{"formula": "baddeleyite (ZrO2)", "case": "C atom occupying an O lattice site (C_O), threefold O site, charge -2, no free-carrier scattering, 1e20 defects/cm³", "xc": "HSE06 (partly with r²SCAN force constants) + T-matrix and Boltzmann transport", "remark": "the same calculation in r2SCAN missed its lab check on dopants that give free carriers; the defect's scattering is probably a little low; the host's anharmonic force constants fit less well than usual", "average phonon-defect scattering rate at 1.5 THz [ns⁻¹]": 3.7, "average phonon-defect scattering rate at 2 THz [ns⁻¹]": 14, "average phonon-defect scattering rate at 3 THz [ns⁻¹]": 87, "average phonon-defect scattering rate at 4 THz [ns⁻¹]": 87, "average phonon-defect scattering rate at 6 THz [ns⁻¹]": 63, "average phonon-defect scattering rate at 8 THz [ns⁻¹]": 84}
{"formula": "monoclinic Ga2O3", "case": "Pb atom occupying a Ga lattice site (Pb_Ga), octahedral Ga site, charge +1, no free-carrier scattering, 1e20 defects/cm³", "xc": "HSE06 (partly with r²SCAN force constants) + T-matrix and Boltzmann transport", "remark": "the same calculation in r2SCAN missed its lab check on dopants that give free carriers; the defect's scattering is probably a little low; the longest shear waves are probably too slow", "average phonon-defect scattering rate at 1 THz [ns⁻¹]": 0.57}
{"formula": "Ga1 In1 O4 Zn1", "sg": "R3m, #160", "case": "Fe atom occupying a Ga lattice site (Fe_Ga), ordered model, charge +1, 4 unpaired electrons, no free-carrier scattering, 1e20 defects/cm³", "xc": "HSE06 (partly with r²SCAN force constants) + T-matrix and Boltzmann transport", "remark": "the same calculation in r2SCAN missed its lab check on dopants that give free carriers; the defect's scattering is probably a little low; leaves out scattering by the defect's spin or reorientation; the change in the bonds probably reaches beyond the atoms calculated; the real, disordered material conducts heat much less well", "average phonon-defect scattering rate at 1 THz [ns⁻¹]": 0.053, "average phonon-defect scattering rate at 1.5 THz [ns⁻¹]": 0.23}
{"formula": "wurtzite ZnO", "sg": "P6_3mc, #186", "case": "Fe interstitial defect (Fe_i), charge +3, 5 unpaired electrons, no free-carrier scattering, 1e20 defects/cm³", "xc": "HSE06 (partly with r²SCAN force constants) + T-matrix and Boltzmann transport", "remark": "the same calculation in r2SCAN missed its lab check on dopants that give free carriers; the defect's scattering is probably a little low; leaves out scattering by the defect's spin or reorientation", "average phonon-defect scattering rate at 1.5 THz [ns⁻¹]": 80, "average phonon-defect scattering rate at 2 THz [ns⁻¹]": 130, "average phonon-defect scattering rate at 3 THz [ns⁻¹]": 120, "average phonon-defect scattering rate at 4 THz [ns⁻¹]": 150}